Computed values

compound; symmetry; method; result
Ir5MgSc6; Immm; r2SCAN; "crystallographic density Dx 10.15 g/cm3; energy relative to competing phases 15 meV atom⁻¹; crystal binding energy relative to isolated atoms 6.08 eV atom⁻¹; electronic density of states at the Fermi level N(EF) 0.35 per eV per atom"
Hg2MgS3; Imm2; AMSET without the carriers' screening of phonons (r²SCAN's bands fitted to HSE06's, with spin-orbit coupling); "relative contribution of polar optical phonons to electron scattering in the pure crystal at 600 K 96 %; AMSET peak σS² along the most favourable axis divided by σS² along the least favourable axis at equal n-type doping and 600 K 1.1; maximum n-type power factor along the best axis at 600 K (AMSET) 2.9 μW/(cm K²); electrical conductivity at an electron concentration of 10¹⁹ cm⁻³ and 600 K (AMSET) 86 S/cm; electron mobility at n = 10¹⁹ cm⁻³ and 600 K (AMSET) 54 cm²/Vs"
V2NbO7; Pa-3; r2SCAN; "crystallographic density Dx 3.05 g/cm3; energy relative to competing phases 34 meV atom⁻¹; crystal binding energy relative to isolated atoms 6.23 eV atom⁻¹; electronic density of states at the Fermi level N(EF) 0.36 per eV per atom"
HfSc2N3; P-3m1; Eliashberg theory (on r²SCAN's linear response, with PBEsol's spin-orbit correction); "linear specific heat coefficient γel (r2SCAN, incl. any SOC correction) 3.32 mJ/(mol K²); superconducting transition temperature from anisotropic Eliashberg theory in r2SCAN, including any correction for spin-orbit coupling 0.3 K; dimensionless e-ph coupling constant 0.35; Tc (isotropic Migdal–Eliashberg) 0.3 K; defect-free London length λL calculated with r2SCAN, including the spin-orbit correction if any 43 nm; clean-limit coherence length (r2SCAN, with any SOC correction) 3440 nm"